DFT results

Q: What does HISS give for the (100) surface of In3B2PAs4 (Imm2) (7.6 Å film) (remark: doubtful)?
A: The E_vac − E_CBM is 4.4 eV.

Q: What does HSE06 hybrid DFT give for the (101) surface of Ta2Rh2In (I4/mmm) (9.3 Å film) (remark: doubtful: it includes the strain energy of another functional's geometry)?
A: The surface formation energy is 2.4 J/m2.

Task: estimate the GGA-PBEsol result for YVGe (P4/nmm).
Answer: elastic constant C13 66.80 GPa, elastic constant C33 165.6 GPa, elastic constant C44 70.25 GPa, largest atomic spin magnetic moment 0.207 Bohr magnetons and Hill-averaged Poisson ratio 0.291

Q: What does rVV10 give for neutral H at an interstitial site in Zr₂TiVS₈ (#164) (calculated in a cell of 36 atoms) (remark: doubtful: the moment doesn't fit the electron count, so bands are partly filled on this k-mesh)?
A: The M_tot per cell is 3.058 Bohr magnetons and the largest atomic spin magnetic moment is 1.218 Bohr magnetons.